We ran r2SCAN meta-GGA on an O atom (bonded to 2 In and 1 Ga; to 3 In and 1 Ga without the defect; 1.97 Å from the defect) at interstitial H (charge -1; as a hydroxyl; nearest metals Zn at 2.4 Å, In at 2.6 Å, In at 2.6 Å, Zn at 2.8 Å and In at 3.2 Å) in amorphous form of InGaZnO₄ (remark: such values missed their lab check; a learned potential made the glass; it may ionize in a larger cell; metals trap two of the electrons, and in HSE06 such forms are almost never as stable as charge +1; includes a lasting rearrangement of the glass) and found that its ¹⁷O C_Q is 3.13 MHz and its electric-field-gradient (EFG) asymmetry η is 0.33.